Calculated properties

According to MACE-MPA-0 (machine-learned potential), the IrCo (11-20) surface (No. 166) (7.8 Å film) has a surface energy per unit area of 2.5 J m⁻².
At the SevenNet-l3i5 (machine-learned potential) level, the SrAlGe (11-20) surface (No. 187) (6.4 Å film) shows a surface energy per unit area of 0.7 J m⁻².
According to DFT (PBE), the ordered Na0.75Li0.25I (10-10) surface (No. 166) (6.5 Å film) has a surface energy per unit area of 0.2 J m⁻².
According to MACE-MPA-0 (machine-learned potential), the (010) surface of HfTiO4 (P21/m) (3.6 Å film) has a surface energy per unit area of 0.4 J m⁻².
At the EAM (force field) level, the WMo2 (0 0 1) surface (No. 69) (13.5 Å film) shows a surface energy per unit area of 2.1 J m⁻².
According to PET-OMat-S (machine-learned potential), the Ta2W2Mo (0 1 0) surface (No. 8) (4.5 Å film) has a surface energy per unit area of 2.7 J m⁻².
At the DFT (PBE) level, the Mn3Sn (0001) surface (No. 194) (6.5 Å film) shows a surface energy per unit area of 1.5 J m⁻².
According to PET-OMat-S (machine-learned potential), the ZrTi2N3 (10-10) surface (No. 164) (10.7 Å film) has a surface energy per unit area of 2.4 J m⁻².
According to PET-MAD-S 1.6 (machine-learned potential), the Na4SbVAs4 (0 1 0) surface (No. 23) (14.0 Å film) has a surface energy per unit area of 0.4 J m⁻².
At the DFT (PBEsol) level, the ordered In0.5Al0.5N (11-20) surface (No. 166) (6.2 Å film) shows a surface energy per unit area of 1.9 J m⁻².
According to DFT (PBE), the CrMnSe2 (10-10) surface (No. 164) (13.2 Å film) (remark: not the ground state) has a surface energy per unit area of 0.5 J m⁻².
At the DFT (PBE) level, the TiGaSb (1 0 0) surface (No. 43) (5.3 Å film) shows a surface energy per unit area of 0.7 J m⁻².
At the PET-OMat-S (machine-learned potential) level, the (100) surface of MnAs (Pnma) (10.8 Å film) shows a surface energy per unit area of 1.6 J m⁻².
According to DFT (PBEsol), the AgCu2Sn (1 0 0) surface (No. 31) (4.4 Å film) has a surface energy per unit area of 0.9 J m⁻².
According to PET-OMAD-S+D3(BJ) (machine-learned potential), the (100) surface of Al3PSb2 (Imm2) (8.4 Å film) has a surface energy per unit area of 0.9 J m⁻².
At the r²SCAN+rVV10 level, the (11-20) surface of SnGeSeTe (R3m) (19.1 Å film) (remark: doubtful: it includes the strain energy of another functional's geometry) shows a surface energy per unit area of 0.4 J m⁻².